Formula  Space group  System  Method  Result
RhGa₁₃In₂O₂₄  P1  -  r2SCANh  computed E_gap with SO coupling 2.70 eV; density ρ 6.19 g/cm3; energy above the convex hull of competing phases 8 meV/atom
antimony phosphate (SbPO₄)  P2₁/m  scheme: MBD-FI, parts: layers  HSE06+MBD-FI (on r2SCAN+rVV10's structures)  interlayer binding energy (HSE06+MBD-FI) 23.1 meV Å⁻²
TiSi2O6  Pbcn  -  r2SCAN  formation enthalpy -3.09 eV atom⁻¹
ordered Cd₀.₈₇₅Zn₀.₁₂₅Te  F4̄3m  -  HSE06  computed VBM–CBM gap 1.61 eV